Computed values

According to DFT (r2SCAN), Lu3GaSe2 (Immm, orthorhombic) has a ΔHf of -1.49 eV per atom.
According to DFT (r2SCAN), Sc3Pd (Cmcm, orthorhombic) has a ΔHf of -0.46 eV per atom.
At the DFT (r2SCAN) level, ScRu3Ga4 (Pmma, orthorhombic) shows a ΔHf of -0.42 eV per atom.
According to DFT (r2SCAN), Hf3NiPt2Al3 (P-62m, hexagonal) has a ΔHf of -0.97 eV per atom.
At the r2SCAN+rVV10 level, La2YP3 (P-3m1) shows a ΔHf of -1.83 eV per atom.
At the DFT (r2SCAN) level, V4MoRu (P4/mmm, tetragonal) shows a ΔHf of -0.27 eV per atom.
At the r2SCAN+rVV10 level, K3TlIn2I6 (C2/m, monoclinic) shows a ΔHf of -1.11 eV per atom.
According to DFT (r2SCAN), Sc3Rh4As4 (Immm, orthorhombic) has a ΔHf of -1.06 eV per atom.
At the DFT (r2SCAN) level, VMn5Ga2 (I4/mmm, tetragonal) shows a ΔHf of -0.19 eV per atom.
According to DFT (r2SCAN), MgNiIn (Fddd, orthorhombic) has a ΔHf of -0.22 eV per atom.
According to DFT (r2SCAN), La4AgZn3 (P4/mmm) has a ΔHf of -0.32 eV per atom.
At the r2SCAN+U level, UW3O11 (Pmma) shows a ΔHf of -2.46 eV per atom.